Simulation summary

With PBEsol + defect scattering theory, we obtain for oxygen displaced off-center from the silicon lattice site in dinickel silicide (Ni2Si) in Pnma, No. 62 (remark: not checked against measurements) an isotropic average of the dilute-limit defect resistivity per at.% of 30.0 μΩ cm per at.%.
Calculations on CH3CH2CH3* → CH3CH2CH2* + H* on the Mo/Si-terminated (110) surface of tetragonal MoSi2 with rev-vdW-DF2 yield a d(C–H) at the transition state for the bond being cleaved of 1.75 Å, an imaginary frequency of the transition state (magnitude, rigid slab) of 688 1/cm, a transition-state net Bader charge of the adsorbate of -0.49 e and a ΔZPE‡ (forward) of -0.14 eV.
With optB88-vdW//rev-vdW-DF2, we obtain for the dissociation of adsorbed CH3CH into adsorbed CH2CH and H on Mo(321) (remark: not checked against measurements) a ΔE_rxn (species adsorbed separately) of -0.76 eV.
With ωB97M-V without VV10//ωB97X-D3(BJ), we obtain for gaseous YCl2(SH) (name: dichloro(sulfanyl)yttrium) a μ_tot of 0.47 D.